DFT results

WNbMo2 (Fm-3m), on the lattice of TaNbMo2
functional: PBEsol
mean free path le of conduction electrons at 300 K: 15.77 nm

rock-salt LuS (Fm-3m)
functional: PBEsol
mean free path le of conduction electrons at 300 K: 4.479 nm

CsCl-type PdCa (Pm-3m)
functional: PBEsol
mean free path le of conduction electrons at 300 K: 22.38 nm

fcc iridium
functional: r²SCAN
mean free path le of conduction electrons at 300 K: 8.513 nm

sodium auride (Fd-3m, no. 227)
functional: PBEsol
mean free path le of conduction electrons at 300 K: 10.01 nm

LiGa (Fd-3m, no. 227), (001) plane strained biaxially by -3%
functional: PBEsol
remark: doubtful
mean free path le of conduction electrons at 300 K: 15.31 nm

TaMo (Pm-3m, no. 221), 1/1 superlattice
functional: PBEsol
mean free path le of conduction electrons at 300 K: 17.02 nm

V (Im-3m), at 8 GPa
functional: PBEsol
mean free path le of conduction electrons at 300 K: 1.783 nm

fcc platinum
functional: r²SCAN
mean free path le of conduction electrons at 300 K: 5.087 nm